DFT results

With r2SCAN, from the Fermi surface, we obtain for Cu3GaSe4 in Pmn21, no. 31 a mean plasma frequency of 2.86 eV.

Calculations on Li2Te in P4/nmm, no. 129 with DFT (r2SCAN) yield a formation energy of -1.13 eV per atom. In experiments on Li2Te (Fm-3m), the formation enthalpy is -355.64 kJ/mol, or -1.2287 eV/atom (298.15 K).

Calculations on a (114)-oriented NbW2 surface in I4/mmm, no. 139 with DFT (r2SCAN) yield a surface energy of 3.38 J/m².

Calculations on ordered Ge0.75Si0.25S2 in C2, no. 5 with r2SCAN+rVV10 yield a density of 2.88 g/cm³, an energy above competing phases of 19 meV/atom and a cohesive energy of 3.92 eV/atom.

Calculations on a (100)-oriented Ta8CN7 surface in Fm-3m, no. 225 with DFT (r2SCAN) yield a surface energy of 1.22 J/m².

With DFT (r2SCAN), we obtain for a (001)-oriented Cs2ZnPb surface in P42/m, no. 84 a surface energy of 0.12 J/m².

Calculations on Mg2Zr6CN7 in Fm-3m with DFT (r2SCAN) yield a volume of 11.8 Å³ per atom.

Calculations on TlGdTi2O6 in Cmc21, no. 36 with HSE06, on the structure from r2SCAN, of the electrons alone, at long wavelengths yield a refractive index of 2.276 and a birefringence of 0.113.

Calculations on Mg2Re4Si5 in Ibam, no. 72 with DFT (r2SCAN) yield a formation energy of -0.25 eV per atom.

Calculations on Heusler LiNi2Sn with DFT (r2SCAN) yield a density of 7.69 g/cm³, an energy above competing phases of 20 meV/atom, a cohesive energy of 3.76 eV/atom and a states at Fermi level of 0.57 per eV per atom.

Calculations on Ti8N7 in Fm-3m, no. 225 with r2SCAN with the coupling to phonons yield a Sommerfeld coefficient γ in r2SCAN of 47.58 mJ/(mol K²).

With DFT (r2SCAN), we obtain for Zr2TiO3 in P-6, no. 174 a shear modulus of 126 GPa and a Young's modulus of 314 GPa.

With DFT (r2SCAN), we obtain for ScZr2TaO8 in P-1, no. 2 a formation energy of -3.57 eV per atom.

Calculations on BaOs2B2 in I4/mmm, no. 139 with DFT (r2SCAN) yield a bulk modulus of 101 GPa.

With DFT (r2SCAN), we obtain for a (010)-oriented Ta6O surface in Fddd, no. 70 a surface energy of 2.30 J/m².

Calculations on Ti3BeB5 in P-62m, no. 189 with DFT (r2SCAN) yield a resistivity at 300 K of 7.9 μΩ cm.